Simulation summary

Compound & System & Method & Remark & Arrhenius activation energy E$_a$ with the adsorbed state as initial state, T = 250 °C [eV] & log10 of the forward rate constant from the adsorbed state (s⁻¹) at 250 °C & log10(k$_{rev}$/s⁻¹) at 250 °C & log10 of the site-normalized forward reaction rate in s⁻¹ at 250 °C, treating the reaction as irreversible \\
\hline
bare amorphous HfO2 & reaction [C6H7N]* + HfCl4 → [C6H7N]·HfCl4* at a full inhibitor layer of aniline (bound by aniline → C6H6N* + H*; 1.7 per nm²), 1.19 nm² cell, gas at 10 Pa & transition-state theory on rev-vdW-DF2//r2SCAN+rVV10 & not checked against measurements; an unconfirmed saddle; one patch of a glass that a learned potential made; with estimated vibrations & 1.25 & 1.0 & 5.6 & 1.0 \\